Calculated properties

crystal, symmetry, system, functional, remark, result
monoclinic As1 In4 N3, No. 8, "substitutional aluminum impurity at the indium site (next to 4 N), substitution level 1/16", SG4, -, density of states within about 0.4 eV of the Fermi level 0.096 states/eV per atom
tetragonal Ag1 Ga2 Sc2, No. 127, -, MACE-MPA-0 (machine-learned potential), without LO-TO splitting, top optical phonon 231 cm-1
tetragonal Ga4 La3 Y1, No. 123, "neutral yttrium monovacancy, supercell of 32 atoms", PBEsol, -, density of states within about 0.4 eV of the Fermi level 0.726 states/eV per atom
orthorhombic Cu1 Pt2(100) surface, No. 63, film 7.5 angstroms in thickness, MS1, doubtful: it includes the strain energy of another functional's geometry, surface energy 2.0 J/m2
tetragonal Cu4 Sn1, No. 125, -, LDA (VWN), -, density of states within about 0.4 eV of the Fermi level 0.312 states/eV per atom
orthorhombic Au1 Si1 Y1, No. 62, -, PBEsol, -, lattice constant a 7.035 Å; lattice constant b 4.225 Å; lattice constant c 7.720 Å; density 9.088 g/cm³; mean distance to the nearest neighbour 2.689 Å; shortest distance between two atoms 2.545 Å
thenardite-type Cd₂SiO₄, -, "neutral silicon monovacancy, supercell of 28 atoms", rMS-RPBEl, doubtful, computed widest gap near the Fermi level 0.452 eV
triclinic N3 Zr4, No. 2, -, WC, -, density of states within about 0.4 eV of the Fermi level 0.379 states/eV per atom
ThFe2Ge2, I4/mmm, "Bi substituting for Ge, 1 in 10", r²SCAN, -, lattice constant a 4.145 Å; lattice constant c 9.903 Å; mean distance from the doped site to its 4 nearest neighbours 2.529 Å; change in volume per atom 2.973 %
monoclinic Pt4 Si4 Ti3, No. 12, "neutral titanium monovacancy (14-fold site), supercell of 33 atoms", r²SCAN+SOC, -, density of states within about 0.4 eV of the Fermi level 0.421 states/eV per atom
La6Co2Pd, P-31m, -, r²SCAN, -, energy of formation -0.1 eV/atom
orthorhombic O4 Ti1 V1(110) surface, No. 20, film 9.2 angstroms in thickness, SevenNet-0 (machine-learned potential), -, surface energy 0.6 J/m2
Na2AgAsS4, I-4, "(100) surface, 3.5 Å film", SevenNet-l3i5 (machine-learned potential), -, surface energy 0.2 J/m2
Zr2TiNb3N6, P3m1, "neutral N vacancy (site 1 of 6), 48-atom cell", PBEsol, -, density of states within about 0.4 eV of the Fermi level 0.372 states/eV per atom
tetragonal Ir4 Sc3 Ti1(110) surface, No. 123, film 6.6 angstroms in thickness, PET-MAD-S 1.6 (machine-learned potential), -, surface energy 2.1 J/m2
hexagonal Ni5 Si1(101̄0) surface, No. 189, film 14.7 angstroms in thickness, r²SCAN, -, density of states within about 0.2 eV of the Fermi level 1.473 states/eV per atom